Computed values

LaCuO3 (space group Pbcm), (110) surface, 7.6 Å film / r2SCAN+D3(BJ) / ionization energy: 4.4 eV
gallium aluminum arsenide (Ga<sub>2</sub>Al<sub>3</sub>As<sub>5</sub>) (space group Cm, No. 8), (0 1 0)-oriented surface, 4.0 Å thin film / r2SCAN+D3(BJ) / ionization energy: 5.7 eV
mercury zinc telluride (Hg<sub>3</sub>Zn<sub>2</sub>Te<sub>5</sub>) (space group R3m, No. 160), (11-20)-oriented surface, 9.0 Å thin film / LDA / ionization energy: 5.3 eV
potassium gadolinium telluride (KGdTe<sub>4</sub>) (space group P4/nbm, No. 125), (1 0 0)-oriented surface, 13.5 Å thin film / HSE12s / ionization energy: 5.0 eV
Nb2TiVO8 (space group Imm2), (100) surface, 10.0 Å film / r²SCAN (remark: doubtful: a label or description may not fit the structure that was computed) / ionization energy: 4.8 eV
WMoS<sub>2</sub>Te<sub>2</sub>, nanosheet / HSE12s (remark: doubtful) / ionization energy: 4.8 eV
Cd<sub>4</sub>ZnSTe<sub>4</sub> (1 0 0) (space group Imm2, No. 44), 6.7 Å thin film / GGA-PBEsol (remark: doubtful: the cells may differ in a second way, such as a distortion that only some of them made, so their differences needn't come from the stated change) / ionization energy: 5.2 eV
potassium silver selenide (KAgSe) (space group P4/nmm, No. 129), (1 0 0)-oriented surface, 8.9 Å thin film / r²SCAN / ionization energy: 3.6 eV
strontium dithionate, Cl<sub>S</sub> defect in a sheet, 25% Cl doping / GGA-PBEsol (remark: doubtful) / ionization energy: 6.4 eV
potassium gold silver oxide (K<sub>2</sub>AuAgO<sub>4</sub>) (space group Amm2, No. 38), (0 1 0)-oriented surface, 10.7 Å thin film / HSEsol / ionization energy: 5.0 eV
wolframite-type GaTaO4 (space group P2/c), (001) surface, 9.9 Å film / SCAN+rVV10 / ionization energy: 7.3 eV
yttrium fluoroselenide (11-20) (space group P6<sub>3</sub>/mmc, No. 194), 9.9 Å thin film / vdW-DF2 / ionization energy: 6.8 eV
calcium copper oxide (Ca<sub>3</sub>Cu<sub>2</sub>O<sub>5</sub>) (space group Immm, No. 71), (0 1 0)-oriented surface, 5.7 Å thin film / r2SCAN+D4 / ionization energy: 3.9 eV
BaAgSbSe3 (space group P21/m), (010) surface, 10.6 Å film / HLE17 / ionization energy: 5.6 eV
rutile tin dioxide (1 0 1) (space group P4<sub>2</sub>/mnm, No. 136), 5.3 Å thin film / r²SCAN / ionization energy: 7.6 eV; vs lab value: SnO2 (P42/mnm): ionisation energy = 8.6 eV
cadmium zinc sulfide (CdZn<sub>3</sub>S<sub>4</sub>) (space group Pmn2<sub>1</sub>, No. 31), (0 1 0)-oriented surface, 13.4 Å thin film / GGA-PBEsol / ionization energy: 5.7 eV
barium magnesium fluoride (0 1 0) (space group Cmc2<sub>1</sub>, No. 36), 21.9 Å thin film / BEEF-vdW / ionization energy: 8.2 eV
thallium nickel oxide (TlNi<sub>3</sub>O<sub>6</sub>) (space group C2/m, No. 12), (1 0 0)-oriented surface, 9.4 Å thin film / HSE / ionization energy: 7.4 eV
sodium palladium hydride (Na<sub>2</sub>PdH<sub>6</sub>) (space group Fm-3m, No. 225), (1 1 1)-oriented surface, 4.2 Å thin film / r2SCAN-L / ionization energy: 5.8 eV
Cd<sub>2</sub>SnSiP<sub>4</sub> (1 0 0) (space group I-4, No. 82), 11.5 Å thin film / HSE / ionization energy: 5.4 eV
GaSBr (space group Pmn2<sub>1</sub>, No. 31), nanosheet, 1-layer-thick film / rVV10 / ionization energy: 6.7 eV
CoSeBr (space group C2/m, No. 12), nanosheet, number of layers: 2 / rVV10 / ionization energy: 5.5 eV
lithium hexafluoroplatinate(IV) (space group P4<sub>2</sub>/mnm, No. 136), (1 0 0)-oriented surface, 7.0 Å thin film / HSE / ionization energy: 8.7 eV
α-cristobalite silica (0 0 1) (space group P4<sub>1</sub>2<sub>1</sub>2, No. 92), 10.6 Å thin film / SCAN / ionization energy: 8.4 eV; vs lab value: SiO2 (amorphous): ionisation energy = 9.4 eV
calcium magnesium sulfide (CaMgS<sub>2</sub>) (space group Cmcm, No. 63), (0 0 1)-oriented surface, 13.7 Å thin film / SG4 / ionization energy: 5.0 eV
Mg<sub>2</sub>BN<sub>2</sub>Br (0 1 0) (space group C2/c, No. 15), 9.9 Å thin film / TASK / ionization energy: 5.2 eV
GaMoO<sub>4</sub>F (1 0 0) (space group P4/nmm, No. 129), 6.8 Å thin film / GGA-PBEsol / ionization energy: 8.2 eV
CuBiO3 (space group P21/c), (001) surface, 12.6 Å film / r2SCAN+D3(BJ)-ATM / ionization energy: 5.6 eV
thallium lead bromide (TlPbBr<sub>3</sub>) (space group Cmcm, No. 63), (1 1 0)-oriented surface, 12.4 Å thin film / LDA / ionization energy: 6.5 eV
SnGeO4 (space group C2/m), (001) surface, 7.4 Å film / HSE / ionization energy: 9.5 eV
TiCrCl6, sheet / HSEsol / ionization energy: 6.8 eV
Li2UBr6 (space group P-31c), 2D form, number of layers: 1 / LDA+U (remark: not the ground state) / ionization energy: 7.6 eV